Computed values

compound  space group  system  theory  result
Br4 Cs2 F2 Ti1  C2/m, no. 12  -  HSE06  calculated smallest direct gap 2.760 eV; median energy of the optical transitions 9.346 eV
Ge1 O4 Si1  I4_1md, no. 109  +3% isotropic strain within the (001) plane  GW (G₀W₀@PBE)  calculated smallest direct gap 5.314 eV
K1 Se2 V1  P6_3/mmc, no. 194  at the lattice parameters of KNbSe2  LDA  calculated smallest direct gap 0.591 eV
Li7 O6 Ta1  R3, no. 146  +1.5% [11-20]/[1-100] shear strain  vdW-DF-C09  calculated smallest direct gap 4.586 eV
Ga3VO7  R3m  -  r2SCAN50  calculated smallest direct gap 8.655 eV
AlInTa2O8  Cm  on the lattice of InFeTa2O8  HSE06  calculated smallest direct gap 5.969 eV
Cl10 K1 Li1 Sn4  I422, no. 97  -  rev-vdW-DF2  calculated smallest direct gap 2.951 eV
KNaPo  P4/nmm  -  WC  calculated smallest direct gap 1.190 eV